DFT results

r²SCAN+U and HSE06 run on NiCO4 in P21 (remark: signs depend on the cell's orientation) finished: piezo coefficient d34 = -0.3 pC/N, piezo coefficient d36 = -0.3 pC/N
r2SCAN run on CuNiSbS3 in P212121 (remark: signs depend on the cell's orientation) finished: piezo coefficient d14 = -8.4 pC/N, piezo coefficient d25 = 3.5 pC/N, piezo coefficient d36 = -2.2 pC/N
r²SCAN+U and HSE06 run on Cu8Fe2O21P4 in C2 (remark: signs depend on the cell's orientation) finished: piezo coefficient d14 = -2.8 pC/N, piezo coefficient d16 = -1.5 pC/N, piezo coefficient d21 = -0.5 pC/N, piezo coefficient d22 = -0.9 pC/N, piezo coefficient d23 = 0.5 pC/N, piezo coefficient d25 = -1.4 pC/N
r²SCAN+U and HSE06 run on NbRhNiO6 in P42nm (remark: signs depend on the cell's orientation) finished: piezo coefficient d15 = -2.3 pC/N, piezo coefficient d31 = 8.1 pC/N, piezo coefficient d33 = -10.1 pC/N
r2SCAN run on Ba2MgGe2O7 in P-421m (remark: signs depend on the cell's orientation) finished: piezo coefficient d14 = 4.1 pC/N, piezo coefficient d36 = -2.1 pC/N
r²SCAN+rVV10 and r²SCAN run on SrGe3Se4 in Pm (remark: signs depend on the cell's orientation) finished: piezo coefficient d11 = 1.1 pC/N, piezo coefficient d12 = -0.7 pC/N, piezo coefficient d13 = -8.2 pC/N, piezo coefficient d15 = 3.8 pC/N, piezo coefficient d24 = 0.7 pC/N, piezo coefficient d26 = -3.4 pC/N
r2SCAN run on Y13Lu3O24 in P1 (remark: signs depend on the cell's orientation) finished: piezo coefficient d31 = 0.0 pC/N, piezo coefficient d32 = 0.0 pC/N, piezo coefficient d33 = 0.1 pC/N, piezo coefficient d34 = 0.1 pC/N, piezo coefficient d35 = 0.0 pC/N, piezo coefficient d36 = 0.1 pC/N
PBEsol+U run on EuLiPSe4 in Ama2 (remark: signs depend on the cell's orientation) finished: piezo coefficient d15 = 24.8 pC/N, piezo coefficient d24 = -22.4 pC/N, piezo coefficient d31 = 17.7 pC/N, piezo coefficient d32 = -14.9 pC/N, piezo coefficient d33 = -6.0 pC/N
r²SCAN+rVV10 and r²SCAN run on ordered Mg0.2Cd0.8Se in I-4 (remark: signs depend on the cell's orientation) finished: piezo coefficient d14 = 8.2 pC/N, piezo coefficient d15 = 6.0 pC/N, piezo coefficient d31 = 3.0 pC/N, piezo coefficient d36 = 8.3 pC/N
r2SCAN run on ordered Mg0.25Zn0.75Se in P-43m (remark: signs depend on the cell's orientation) finished: piezo coefficient d14 = 1.8 pC/N
r2SCAN run on Sn2Ag3Si3P6 in I-43m (remark: signs depend on the cell's orientation) finished: piezo coefficient d14 = 1.2 pC/N
r2SCAN run on GaO in Imm2 (remark: signs depend on the cell's orientation) finished: piezo coefficient d15 = -1.1 pC/N, piezo coefficient d24 = -1.0 pC/N, piezo coefficient d31 = -1.1 pC/N, piezo coefficient d32 = 3.1 pC/N, piezo coefficient d33 = 7.4 pC/N